bare MgO(100), ordered monolayer of the phosphonic acid C10H6F17O3P (R-PO(OH)2 → RPO3H* + H*, R = 1H,1H,2H,2H-perfluorodecyl, H* on a surface anion); rev-vdW-DF2 (remark: this kind of calculation missed its lab check; at one density or more, protons moved, so the layer isn't quite the equation's product; at one density or more, the molecules pull a cation off the surface, and may etch it); packing density with the lowest energy per molecule (out of 2.84, 3.25 and 3.79) 3.79 molecules/nm²
Ga dangling bond with three N back-bonds and added SH near the SiO2 interface on the polar faces of GaN, 0.7 Å deep in GaN, interface 1, Ga-face (0001) GaN/SiO2; r2SCAN (remark: one site in one model; a metastable level in HSE06; a lower structure may be missing; the passivant also bonds to other atoms; a nearby site is lower; a lower state of another sort isn't counted; its depth differs with its charge; the same calculation in HSE06 missed its lab check); transition level above valence band of GaN (+2/+1) 0.83 eV; transition level above valence band of GaN (+1/0) 0.08 eV
process Al(acac)Cl_ad → AlCl_ad + acac_ad on RuAl(110) (mixed Al/Ru termination), acac: acetylacetonate; optB88-vdW//rev-vdW-DF2 (remark: this method puts whole depositions too far uphill); reaction energy (each species adsorbed separately) 0.63 eV
the transition state for diffusion of O into the Co/Si-terminated CoSi2(110) surface, 1.2 O atoms/nm², between its most stable site on the surface and that up to 2.15 Å deep; rev-vdW-DF2; largest displacement of a host atom 0.65 Å; strain energy of the host lattice 1.98 eV
Al6Re in Cmcm, #63, rearranged defect originating from C_Al, starting from the Al site at Wyckoff position 8e; r2SCAN (remark: a host atom left its site as it relaxed; another form has nearly the same energy); relaxation volume (224-site supercell) 3.1 Å³; distance from the defect atom to the nearest Al atom 1.90 Å; distance from the C defect atom to the center of the site where it began 1.49 Å
amorphous In-Ga-Zn-O (In:Ga:Zn = 1:3:6), Ga atom (bonded to 5 O; to 4 O without the defect; 2.57 Å from the defect) at interstitial H (charge -1; as a hydroxyl; nearest metals Zn at 2.3 Å, Zn at 2.5 Å, Ga at 2.6 Å, Ga at 2.6 Å and Zn at 2.7 Å); r2SCAN (remark: such values missed their lab check; a learned potential made the glass; it may ionize in a larger cell; metals trap two of the electrons, and in HSE06 such forms are almost never as stable as charge +1); quadrupole coupling C_Q of ⁷¹Ga -14.0 MHz; field-gradient asymmetry η 0.37
clean Mo(110), surface Mo atom (bonded to 10 Mo, and to O and N of the adsorbate; 0.1 Å above the adsorbate-free surface's top heavy atom) beside intact adsorbed Co(CO)3(NO), coverage 0.89 × 10¹⁴ cm⁻²; r2SCAN ΔSCF on r2SCAN+rVV10 geometries (remark: its lab check passed, but had no case like this); core-level Mo 3d5/2 binding energy (from the Fermi level, calibrated to one measured line) 227.95 eV; core-level Mo 3d5/2 binding-energy shift (relative to the substrate's own line) 0.05 eV; initial-state part of the Mo 3d5/2 shift (relative to the substrate's own line) 0.16 eV; final-state (screening) part of the Mo 3d5/2 shift (relative to the substrate's own line) -0.11 eV
amorphous Al2O3 with a surface fluorine density of 7.2 nm⁻², C atom (bonded to 2 F and C; C-F 1.30 Å, C-C 1.34 Å) of intact adsorbed hexafluorobutadiene, coverage 0.90 × 10¹⁴ cm⁻²; r2SCAN+rVV10 (remark: one small patch, and a learned potential made the glass; the surface is metastable, as it has a lower form); height above the adsorbate-free surface's top heavy atom 0.4 Å